Q: What does PET-OMat-S (machine-learned potential) give for monoclinic Sn2PbSeTe2 (space group #11)?
A: The shear modulus (Hill average) is 20.39 GPa and the Young's modulus (Hill average) is 52.12 GPa.